Calculated properties

Na3Sr3AsSb2 in P-62m was studied in WC, where its effective mass of electrons equals 0.12 mₑ.

Si2GeSn in P3m1 was studied in HSE, where its computed maximum bandgap in the neighbourhood of the Fermi energy equals 0.401 eV and its computed energy gap between occupied and unoccupied states equals 0.401 eV.